{"compound": "AlIn₂N₃", "space_group": "#119", "method": "HSE06@PBE", "theoretical minimum direct energy gap [eV]": 1.499}
{"compound": "ScGaAlN3", "space_group": "P3m1", "method": "GW (G0W0 from PBE)", "theoretical minimum direct energy gap [eV]": 3.303}